Calculated properties

1. CF2(ads) on C-precovered Ru(0001) with an C areal density of 3.9 × 10^14 cm⁻², surface cell area 1.02 nm²: r2SCAN+rVV10//rev-vdW-DF2 (remark: the same calculation in rev-vdW-DF2 missed its lab check on clean surfaces; the search may have missed a lower arrangement of the layer) E_f [HF(g)/CH4(g)/H2(g) reference] 2.06 eV, adsorption energy relative to that on the clean surface (positive = destabilized) 0.08 eV
2. the gas-phase ion-pair formation e⁻ + GaH2(OtBu) → GaH(OtBu)⁺ + H⁻ + e⁻: ωB97M-V//ωB97X-D3(BJ) (remark: not checked against measurements) 0 K thermochemical threshold energy 9.25 eV
3. amorphous InGaZnO4 of low density (4.75 g/cm³), Zn atom (with a share of the trapped electrons; neighbours O at 1.85 and 2.05 Å; nearest metal In at 2.53 Å; 2.18 Å from the defect) at an O vacancy (charge 0; the missing O was bonded to 1 In and 2 Zn; nearest metals In at 2.0 Å, Zn at 2.2 Å, Zn at 2.6 Å, Ga at 3.1 Å and Ga at 3.3 Å): r2SCAN ΔSCF (remark: not checked against measurements; a learned potential made the glass; includes a lasting rearrangement of the glass) Zn 2p core-level shift (CLS) from the mean Zn binding energy in the pristine film 0.39 eV
4. diamond cubic Si (space group Fd-3m), N on Si's site next to Sn on Si's site, charge 0, spin 1/2, about C3v symmetry, nucleus: Si with 4 Si at 2.34 to 2.36 Å, 3.94 Å from the atom with the most spin, mean of 3 alike: HSE06 (remark: the isotropic part lacks core polarization) Si-29 contact hyperfine constant -20.7 MHz, anisotropic part b of the silicon-29 hyperfine interaction (where A∥ = a + 2b) -2.34 MHz
5. hydroxylated monoclinic HfO2(-111) surface (2.3 terminal OH/nm², 2.3 bridging OH/nm²), surface O atom (bonded to 3 Hf, and to Hf of the adsorbate; 1.3 Å below the adsorbate-free surface's top heavy atom) beside intact adsorbed HfBr4, coverage 0.76 × 10¹⁴ cm⁻²: PBEsol ΔSCF on r2SCAN+rVV10 geometries (remark: its lab check passed, but had no case like this; at best metastable, as a reacted form is lower; a bond of the surface opens) EB(O 1s) (adsorbate-free surface E_vac = 0, calibrated to one experimental line) 535.58 eV, XPS chemical shift of O 1s from the substrate component 0.23 eV
6. Cs + Lu system (two neutral atoms in free space), lowest-lying state found, measured from the free-atom dissociation limit: scalar-relativistic PBE0 (remark: not checked against measurements) two-body interaction energy at 0.4 Å separation 8371.4 eV, two-body interaction energy at 0.45 Å separation 5758.6 eV, two-body interaction energy at 0.5 Å separation 4095.2 eV, two-body interaction energy at 0.6 Å separation 2227.1 eV, two-body interaction energy at 0.7 Å separation 1267.6 eV, two-body interaction energy at 0.8 Å separation 750.7 eV
7. bare Co(0001), Mo(C6H6)2 adsorbed, 0.84 nm² cell: r2SCAN+rVV10 (remark: a structure isn't fully relaxed; crowded by its periodic images; the adsorbed molecule has a nearly broken bond) molecular adsorption energy, E(surface + molecule) − E(surface) − E(molecule) -2.10 eV
8. reaction CHC(O)O* + O* → CC(O)O* + OH* on the Mo(321) surface: harmonic transition-state theory on rev-vdW-DF2 (remark: this method missed its lab check on barriers) base-10 logarithm of the per-site forward rate constant in s⁻¹ at 200 °C and unit coverages 1.9, base-10 logarithm of the per-site forward rate constant in s⁻¹ at 300 °C and unit coverages 3.9, base-10 logarithm of the per-site forward rate constant in s⁻¹ at 400 °C and unit coverages 5.3, log10 of the backward rate constant in site⁻¹ s⁻¹ at 300 °C and unit coverages 5.5